Task: estimate the r2SCAN+rVV10 on r2SCAN geometries result for brittle cleavage on a (111) plane containing an interstitial boron layer in iridium (Ir) (Fm3̄m) (B coverage 3.91 atoms nm⁻² or 1 per 4 primitive 1×1 cells, no net cell charge, cleavage through a 2.22 Å interlayer gap) (remark: not checked against measurements).
Answer: change in rigid work of separation per B atom relative to the pure crystal -1.01 eV, rigid-block cohesive strength estimated at the separation of maximum traction in r2SCAN 38.2 GPa and peak traction change Δσ_max/σ_max,0 relative to the pure crystal (estimated at the r²SCAN peak opening) -15.3 %